We ran r2SCAN with independent particles and HSE06's gap on B₃AsSe₆ [R-3] and found that its electronic contribution to the relative permittivity at the independent-particle level is 4.53, its Abbe coefficient is 11.6, its spread in the absorption edge across light polarizations is 0.03 eV and its optical absorption coefficient α at 589 nm is 0.00 per μm. We ran r2SCAN+D4 with independent particles and r2SCAN+D4's gap on the aluminum tungsten oxide AlWO₄ [C2/m] and found that its electronic contribution to the relative permittivity at the independent-particle level is 5.99. We ran r2SCAN with independent particles and G0W0's gap on rock-salt LiCl [Fm-3m] (gap: G0W0, wavelength: 157, thickness: 500) and found that its electronic contribution to the relative permittivity at the independent-particle level is 2.68. In experiments on it, the electronic permittivity is 2.7 (rocksalt, long-wavelength electronic). When IrSi₃As₃ [Cm] (gap: HSE06, wavelength: 589, thickness: 500) is calculated with r2SCAN+rVV10 with independent particles and HSE06's gap, the electronic contribution to the relative permittivity at the independent-particle level is 14.04. When the cesium yttrium cadmium selenide CsYCdSe₃ [Cmcm] (gap: own, wavelength: 589, thickness: 500) is calculated with r2SCAN+rVV10 with independent particles and r2SCAN+rVV10's gap, the electronic contribution to the relative permittivity at the independent-particle level is 5.66. We ran r2SCAN+rVV10 with independent particles and HSE06's gap on CsZnPO4 [Pnma] and found that its electronic contribution to the relative permittivity at the independent-particle level is 2.62, its Abbe coefficient is 69.6, its spread in the absorption edge across light polarizations is 0.07 eV and its optical absorption coefficient α at 589 nm is 0.00 per μm. We ran an independent-particle absorption spectrum (r2SCAN, shifted to HSE06's gap) on alpha-LiAlO2 [R-3m] and found that its electronic contribution to the relative permittivity at the independent-particle level is 2.80, its zero-frequency birefringence at the independent-particle level is 0.020, its zero-frequency IPA refractive index n(0) is 1.67, its birefringence Δn at 589 nm for a photon energy below the direct gap is 0.020, its refractive index n at 589 nm (below the direct band gap) is 1.68 and its spread in the absorption edge across light polarizations is 0.03 eV. In the lab, LiAlO2 (phase not stated) shows a refractive index of 1.624 (at 589 nm, in the basal plane). When the potassium niobium selenide KNbSe₂ [P6₃/mmc] is calculated with r2SCAN+rVV10 with independent particles and r2SCAN+rVV10's gap, the electronic contribution to the relative permittivity at the independent-particle level is 11.52 and the spread in the absorption edge across light polarizations is 0.43 eV. We ran r2SCAN+rVV10 with independent particles and HSE06's gap on the rubidium platinum sulfide Rb₂Pt₃S₄ [Fmmm] and found that its electronic contribution to the relative permittivity at the independent-particle level is 6.27, its spread in the absorption edge across light polarizations is 0.45 eV, its maximum theoretical power conversion efficiency (PCE) of a solar absorber layer 500 nm thick is 10.0 % and its optical absorption coefficient α at 589 nm is 0.00 per μm. We ran r2SCAN+rVV10 with independent particles and G0W0's gap on NbTeI [R3m] and found that its electronic contribution to the relative permittivity at the independent-particle level is 13.15, its spread in the absorption edge across light polarizations is 0.08 eV and its maximum theoretical power conversion efficiency (PCE) of a solar absorber layer 500 nm thick is 17.1 %. When ZrSe2 [Fd-3m] is calculated with r2SCAN with independent particles and r2SCAN's gap, the electronic contribution to the relative permittivity at the independent-particle level is 11.94 and the spread in the absorption edge across light polarizations is 0.00 eV. We ran r2SCAN+rVV10 with independent particles and r2SCAN+rVV10's gap on Ga2TeSe2 [Cc] and found that its electronic contribution to the relative permittivity at the independent-particle level is 9.43 and its spread in the absorption edge across light polarizations is 0.50 eV. We ran r2SCAN with independent particles and HSE06's gap on KSr₂Ca₂Ta₃S₁₂ [I-42d] and found that its electronic contribution to the relative permittivity at the independent-particle level is 4.68, its Abbe coefficient is 11.4, its spread in the absorption edge across light polarizations is 0.10 eV and its optical absorption coefficient α at 589 nm is 0.00 per μm. We ran r2SCAN with independent particles and r2SCAN's gap on Sr₂AgAs₂H [P3m1] and found that its electronic contribution to the relative permittivity at the independent-particle level is 11.56 and its spread in the absorption edge across light polarizations is 1.50 eV. When Hg6(PF6)Te4F3 [P3m1] is calculated with r2SCAN with independent particles and HSE06's gap, the electronic contribution to the relative permittivity at the independent-particle level is 5.05, the Abbe coefficient is 7.4, the spread in the absorption edge across light polarizations is 0.01 eV, the maximum theoretical power conversion efficiency (PCE) of a solar absorber layer 500 nm thick is 3.6 % and the optical absorption coefficient α at 589 nm is 0.00 per μm. When the rubidium lithium lead telluride RbLiPb₂Te₃ [R3m] (gap: HSE06, wavelength: 589, thickness: 500) is calculated with r2SCAN+rVV10 with independent particles and HSE06's gap, the electronic contribution to the relative permittivity at the independent-particle level is 10.21. When the strontium zirconium titanium oxide Sr₂ZrTiO₆ [P4/mmm] is calculated with r2SCAN with independent particles and HSE06's gap, the electronic contribution to the relative permittivity at the independent-particle level is 4.32, the Abbe coefficient is 25.2, the spread in the absorption edge across light polarizations is 0.38 eV, the maximum theoretical power conversion efficiency (PCE) of a solar absorber layer 500 nm thick is 0.1 % and the optical absorption coefficient α at 589 nm is 0.00 per μm. When Ba2HfSbO6 [R3m] is calculated with r2SCAN with independent particles and HSE06's gap, the electronic contribution to the relative permittivity at the independent-particle level is 4.50, the Abbe coefficient is 16.1, the spread in the absorption edge across light polarizations is 0.00 eV and the optical absorption coefficient α at 589 nm is 0.00 per μm. When Cd₂PCl₂ [P2₁/c] is calculated with r2SCAN+rVV10 with independent particles and HSE06's gap, the electronic contribution to the relative permittivity at the independent-particle level is 5.18, the spread in the absorption edge across light polarizations is 0.41 eV, the maximum theoretical power conversion efficiency (PCE) of a solar absorber layer 500 nm thick is 3.9 % and the optical absorption coefficient α at 589 nm is 0.00 per μm. When the silver gallium selenide AgGaSe₂ [P-4m2] is calculated with r2SCAN+rVV10 with independent particles and r2SCAN+rVV10's gap, the electronic contribution to the relative permittivity at the independent-particle level is 8.79 and the spread in the absorption edge across light polarizations is 0.65 eV. Experiment gives AgGaSe2 (chalcopyrite, I-42d) an electronic permittivity of 6.8. When CaSnSiS₄ [P2₁] is calculated with r2SCAN+rVV10 with independent particles and HSE06's gap, the electronic contribution to the relative permittivity at the independent-particle level is 6.66, the spread in the absorption edge across light polarizations is 0.46 eV, the maximum theoretical power conversion efficiency (PCE) of a solar absorber layer 500 nm thick is 10.1 % and the optical absorption coefficient α at 589 nm is 0.00 per μm. We ran r2SCAN with independent particles and HSE06's gap on CaBeB₂O₅ [I-4] (gap: HSE06, wavelength: 589, thickness: 500) and found that its electronic contribution to the relative permittivity at the independent-particle level is 2.26. When the copper mercury iodide Cu₂HgI₄ [I-4] (gap: HSE06, wavelength: 589, thickness: 500) is calculated with r2SCAN+D4 with independent particles and HSE06's gap, the electronic contribution to the relative permittivity at the independent-particle level is 5.84. We ran an independent-particle absorption spectrum (r2SCAN+rVV10, shifted to HSE06's gap) on Be₁₀P₂Se₇ [P3m1] and found that its electronic contribution to the relative permittivity at the independent-particle level is 6.18, its zero-frequency birefringence at the independent-particle level is 0.009, its zero-frequency IPA refractive index n(0) is 2.49, its spread in the absorption edge across light polarizations is 0.39 eV and its computed optical absorption edge minus bandgap is 1.52 eV.